With HSE06 hybrid DFT, we obtain for CrIn2S2Se2 (Imma, No. 74) (remark: doubtful: it includes the strain energy of another functional's geometry) a formation energy referenced to the Imma phases of CrIn2Se4 and CrIn2S4 of 1.077 meV atom⁻¹.